Task: estimate the BEEF-vdW result for FeCo4Ni8 (space group C2/m).
Answer: magnetic moment 1.09 μB/atom

Q: What does r²SCAN+rVV10 give for the Al5CuPtCo(110) surface (space group P4mm) (thickness t = 10.0 Å) (remark: doubtful: it includes the strain energy of another functional's geometry)?
A: The surface energy is 1.67 J/m2.